Calculated properties

When Pd7ScSr2P3 [I-4m2, #119] is calculated with r2SCAN, the room-temperature resistivity is 39.0 μΩ·cm.

When ZnPt3Ca2Si4 [P-4m2, #115] is calculated with r2SCAN, the room-temperature resistivity is 24.0 μΩ·cm.

We ran r2SCAN on WNiP2 [P63/mmc] and found that its room-temperature resistivity is 23.0 μΩ·cm.

When CaIrSn2 [Cmcm] is calculated with r2SCAN, the room-temperature resistivity is 21.0 μΩ·cm.